Calculated properties

rVV10 predicts that Re_Ti in 1T-TiSe2 (11.1% Re) has a DOS within ~0.4 eV of E_F of 0.451 states/eV per atom and a spin polarization near the Fermi level of -1.48 %.
optPBE-vdW gives Br substituting for O (4-fold site) in T′-La2CuO4 (I4/mmm) (25% Br) a DOS within ~0.4 eV of E_F of 0.015 states/eV per atom.
HSE06 gives Ag2In6Sn (#8) a DOS within ~0.4 eV of E_F of 0.361 states/eV per atom.
PBEsol predicts that Ta4B7P (#25) (middle pair) has a DOS within ~0.4 eV of E_F of 0.359 states/eV per atom.
r2SCAN+SOC gives Ca5Ge3 (#140) a DOS within ~0.4 eV of E_F of 0.465 states/eV per atom.
LDA gives neutral V_N in Ti6N (#162) (28-atom cell) a DOS within ~0.4 eV of E_F of 1.061 states/eV per atom.
rVV10 predicts that a neutral Se-on-Te antisite (site 1 of 4) in Hf3Zr2Se6Te4 (P3m1) (45-atom cell) has a DOS within ~0.4 eV of E_F of 0.252 states/eV per atom.
MS-B86bl gives CaTi2O4 (#63) a DOS within ~0.4 eV of E_F of 0.396 states/eV per atom.
HSE06 gives neutral V_Nb (site 3 of 3) in Nb3Mo4 (#160) (28-atom cell) a DOS within ~0.4 eV of E_F of 0.593 states/eV per atom.
r2SCAN gives CaCrMoO6 (#8) a DOS within ~0.4 eV of E_F of 0.244 states/eV per atom, a spin polarization near the Fermi level of 96.32 % and a maximum site-projected spin moment of 1.664 μ_B.
r2SCAN predicts that Ag_Cu (10-fold site) in YHfCu4 (#123) (3.12% Ag) has a DOS within ~0.4 eV of E_F of 0.360 states/eV per atom.
HISS predicts that neutral V_Ta in Ta2Pt9Al (#123) (24-atom cell) has a DOS within ~0.4 eV of E_F of 0.345 states/eV per atom.
PBEsol gives neutral Ti_Fe (site 3 of 4) in Ti3Fe8Pt (#156) (36-atom cell) a DOS within ~0.4 eV of E_F of 1.181 states/eV per atom, a spin polarization near the Fermi level of -9.83 %, a total magnetic moment per cell of 22.51 μ_B and a maximum site-projected spin moment of 1.471 μ_B.
r2SCAN predicts that a neutral Pd vacancy (site 3 of 5) in WPd12Sn3 (P4/mmm) (32-atom cell) has a DOS within ~0.4 eV of E_F of 0.505 states/eV per atom.
r2SCAN+SOC predicts that Si_C (site 3 of 3) in Ti8C4O3 (#12) (1 in 8) has a DOS within ~0.4 eV of E_F of 0.433 states/eV per atom.
r2SCAN+D3(BJ) predicts that SbAsAg2Se4 (#10) has a DOS within ~0.4 eV of E_F of 0.147 states/eV per atom and a SbAgSe2–AsAgSe2 mixing energy (R-3m endmembers as reference) of 11.44 meV/atom.
BEEF-vdW gives LaPd2Rh2Hg (Imm2) a DOS within ~0.4 eV of E_F of 1.054 states/eV per atom and a LaPd4Hg–LaRh4Hg mixing energy (F-43m endmembers as reference) of 39.71 meV/atom.
PBEsol predicts that a neutral N interstitial in Hf2N (Pnnm) (24-atom cell) has a DOS within ~0.4 eV of E_F of 0.428 states/eV per atom.
PBEsol gives Cd_Ag (site 4 of 4) in Sr2Ag5Al3 (#21) (1 in 15) a DOS within ~0.4 eV of E_F of 0.376 states/eV per atom.
r2SCAN+SOC predicts that C_N in Sr2RhPtN (#123) (1 in 6) has a DOS within ~0.4 eV of E_F of 0.429 states/eV per atom.
PBEsol predicts that neutral V_Mg (next to 10 Mg and 2 Nb) in Mg14NbBi (#187) (48-atom cell) has a DOS within ~0.4 eV of E_F of 0.506 states/eV per atom.
PBEsol predicts that CaPt6B2 (#162) has a DOS within ~0.4 eV of E_F of 0.294 states/eV per atom.
r2SCAN gives Al substituting for B (8-fold site) in CaW2B6 (Immm) (1 in 18) a DOS within ~0.4 eV of E_F of 0.285 states/eV per atom.
PBEsol predicts that Li_Zn in Mg2Cu3Zn (#194) (1 in 6) has a DOS within ~0.4 eV of E_F of 0.348 states/eV per atom.